DFT results

HSE06-D3(BJ)//r2SCAN+rVV10 run on 4H-SiC(0001) with 1 ML of OH (one atop each surface Si), bis(cyclopentadienyl)ruthenium adsorbed, 0.98 nm² supercell (remark: not checked against measurements; on the hexagonally stacked one of this polytype's two terraces) finished: molecular adsorption energy (negative if bound) = -0.60 eV
transition-state theory on HSE06-D3(BJ)//r2SCAN+rVV10 run on amorphous SiO2 surface with an OH density of 4.1 nm⁻², reaction O-[C3H9Si]* + TiBr4 → O-TiBr3* + [C3H9Si]Br at a full inhibitor layer of (dimethylamino)trimethylsilane (bound by SiMe3(NMe2) + H* → SiC3H9* + C2H7N; 2.8 per nm²), less one molecule per cell,, lateral cell area 1.45 nm², under 10 Pa of gas (remark: not checked against measurements; one patch of a glass that a learned potential made; the slab has a lower form; with estimated vibrations) finished: log10 of the net rate per site in s⁻¹, ignoring competing reactions (250 °C) = -13.6, log10 of the net rate per site in s⁻¹, ignoring competing reactions (400 °C) = -10.6, log10 of the net rate per site in s⁻¹, ignoring competing reactions (550 °C) = -8.7
transition-state theory on r2SCAN+rVV10 run on amorphous TiO2 surface with an OH density of 4.1 nm⁻², reaction Mo(C6H6)2 → Mo(C6H6)* + C6H6, lateral cell area 1.46 nm², under 10 Pa of gas (remark: this method missed its lab check on sticking probabilities; a lower path may exist; a spin crossing wasn't calculated; a structure isn't fully relaxed; one patch of a glass that a learned potential made; the saddle covers only part of the step; the saddle may be that of another motion) finished: log10 of the reaction probability per collision (250 °C) = -2.4
ωB97M-V//r2SCAN+rVV10 run on OH-terminated hexagonal La2O3(0001) at a coverage of 10.0 OH nm⁻², tetrakis(dimethylamido)hafnium adsorbed on a full inhibitor layer of butanethiol (bound by BuSH + OH* → C4H9S* + H2O; 5.8 per nm²), 1.20 nm² supercell (remark: not checked against measurements; the slab has a lower form; the surface has many forms, and lower ones may exist) finished: molecular adsorption energy (negative if bound) = -0.70 eV
transition-state theory on optB88-vdW//r2SCAN+rVV10 run on W (110), bare, reaction ZrCp(NMe2)3 → C11H22N3Zr* + H* (by C-H scission; ZrCp(NMe2)3 = (cyclopentadienyl)tris(dimethylamido)zirconium) at a full inhibitor layer of aniline (bound by aniline → C6H6N* + ½ H2; 2.7 per nm²), less one molecule per cell,, lateral cell area 1.48 nm², under 10 Pa of gas (remark: not checked against measurements; with estimated vibrations) finished: Arrhenius activation energy of the reaction from the adsorbed state (250 °C) = 0.75 eV, log10 of the rate constant of the reaction from the adsorbed state in s⁻¹ (250 °C) = 5.8, log10 of the reverse rate constant in s⁻¹ (250 °C) = 4.3, log10 of the reaction probability per collision (250 °C) = -3.8
r2SCAN+rVV10 run on bare cubic TaN(100), distorted, HfCl4 adsorbed on a full inhibitor layer of 3-hexyne (bound by hexyne → C6H9* + ½ H2; 3.2 per nm²), 1.54 nm² supercell (remark: not checked against measurements; the ideal slab's distortion is peculiar to this cell) finished: molecular adsorption energy (negative if bound) = -0.50 eV
ωB97M-V//r2SCAN+rVV10 run on amorphous HfO2 with 6.7 F per nm², reaction Ru(tmm)(CO)3 → Ru(tmm)(CO)2* + CO (Ru(tmm)(CO)3 = tricarbonyl(trimethylenemethane)ruthenium) at a full inhibitor layer of butanethiol (bound by BuSH + F* → C4H9S* + HF; 4.2 per nm²), 1.19 nm² cell (remark: not checked against measurements; a surface atom is drawn up, over an unknown barrier; one patch of a glass that a learned potential made; the slab has a lower form) finished: reaction energy (from the separated reactants to the adsorbed products) = 2.14 eV, reaction energy (from the separated reactants to the separated products) = 2.16 eV
transition-state theory on optB88-vdW//r2SCAN+rVV10 run on pristine TiN(100), reaction [C6H6N]* + Ru(cymene)(chd) → [C6H6N]Ru(cymene)* + chd (Ru(cymene)(chd) = (1,3-cyclohexadiene)(p-cymene)ruthenium) at a full inhibitor layer of aniline (bound by aniline → C6H6N* + ½ H2; 4.5 per nm²), lateral cell area 1.78 nm², under 10 Pa of gas (remark: not checked against measurements; from a constrained structure, not a true saddle; with estimated vibrations) finished: log10 of the rate constant of the reaction from the adsorbed state in s⁻¹ (250 °C) = -48.5